Calculated properties

Crystal	Symmetry	Case	Functional	Remark	Result
missing O atom at the (100) 180° domain wall of ferroelectric orthorhombic Hf0.5Zr0.5O2 (space group Pca2₁)	-	with the tetragonal pattern kept and the polar layers in register, cations ordered in planes that alternate along c, charge +2, defect at (0.25, 0.75, 0.25) of the non-polar parent's cell, 3-fold O site, one defect per 51 Å² of wall, wall moving with oxygen staying in its cation tetrahedron	HSE06 on r2SCAN+rVV10 geometries	not checked against measurements; the defect changes its form as the wall passes; a layer can be half reversed, so the wall's places are only nominal; the periodic cell distorts the wall's potential step; the wall slides freely from some places; the fixed cell favours places midway through a step; depends on the cell's width; a well on the path isn't counted; uncorrected for its images' field, which can attract the wall	overall DW propagation barrier across the defect site (easier direction) 0.955 eV; overall barrier to wall passage through the defect, higher-barrier direction 1.004 eV
bare anatase TiO2(101)	-	surface Ti atom (bonded to 5 O, and to Cl of the adsorbate; 0.7 Å below the adsorbate-free surface's top heavy atom) beside intact adsorbed MoO2Cl2, coverage 0.86 per nm²	HSE06 ΔSCF on r2SCAN+rVV10 geometries	its lab check passed, but had no case like this; partly dissociated, with a bond stretched by over 18%; its calibration, in a metal, may not carry over; less sure for a transition metal in a compound	Ti 2p3/2 core-electron binding energy (CEBE) from the adsorbate-free substrate's vacuum level on a scale anchored to one measured line 463.83 eV
lanthanum-doped tetragonal ZrO2 (space group P42/nmc) with La on 6.25% of its cation sites and compensating vacancies on 1.56% of its O sites	-	clamped to the polar phase's (111) plane at -3% biaxial strain, in its own lowest orientation, one quasi-random Zr30La2O63 cell	r2SCAN+rVV10	the tetragonal cell is distorted, and is tetragonal only on average	mean Born charge of lanthanum 4.29 e; mean Born charge of zirconium 5.26 e; mean Born charge of oxygen -2.64 e
TaC	Fm-3m	nickel diffusing by the vacancy mechanism, on Ta's site, paired with a vacancy of Ta	PBEsol on r2SCAN geometries	not checked against measurements	Eb(solute–vacancy), with Eb > 0 for attraction -0.12 eV